Calculated properties

[HSE06] rhombohedral NaErO₂ (space group R3̄m) (remark: 4f levels left out): theoretical lowest direct bandgap = 6.05 eV
[r2SCAN+D4] monoclinic As₈S₉Cl₂ (space group Cm): volume = 26.9 Å^3/atom
[G0W0 from r2SCAN, before the exciton] orthorhombic Li₂H₂SeS (space group Pma2): theoretical G₀W₀ quasiparticle gap (excitonic effects neglected) = 5.61 eV
[PBE] tetragonal Ta₃Mo₂CN₂ (space group I4/mmm): volume = 12.2 Å^3/atom
[r2SCAN] monoclinic PtSnF₈ (space group C2/c): magnetization M = 0.00 μ_B/atom
[r2SCAN] monoclinic CoRuAs₄ (space group P2/m): density ρ = 7.90 g cm⁻³, E_compound − E_competing phases = 21 meV atom⁻¹, cohesive energy of the solid = 4.09 eV atom⁻¹, density of states at the Fermi level = 0.17 per eV per atom
[PET-MAD, by classical dynamics at 300 K] hexagonal Ti₃Ni₃GaSi₂ (space group P6̄2m), temperature: 1200: linear thermal expansion coefficient at 300 K from molecular dynamics with a universal interatomic potential = 9.9 ×10⁻⁶ K⁻¹
[r2SCAN+rVV10] orthorhombic Na₂Al₃F₁₁ (space group Cmcm): magnetization M = 0.00 μ_B/atom
[HSE06] monoclinic TlGa₂ClF₆ (space group Cm): theoretical lowest direct bandgap = 4.99 eV
[r2SCAN+D4] Ge3As2Te3 (space group R3m): formation enthalpy = 0.06 eV atom⁻¹
[r2SCAN] rhombohedral Rh₃HgPbS₂ (space group R3̄m): volume = 18.7 Å^3/atom
[r2SCAN+rVV10] tetragonal Cs₂Co₂S₂Cl (space group I4/mmm) (remark: the magnetic order is undecided): magnetization M = 0.00 μ_B/atom
[r2SCAN] trigonal Lu₂O₂S (space group P3̄m1): formation enthalpy = -3.44 eV atom⁻¹
[r2SCAN] rhombohedral Gd₂MgSeS₃ (space group R3̄m): magnetization M = 0.00 μ_B/atom
[r2SCAN] Nb3B2H3 (space group Pmmn): volume = 9.0 Å^3/atom
[HSE06] triclinic Na₆Si₂O₇ (space group P1): theoretical energy gap = 4.93 eV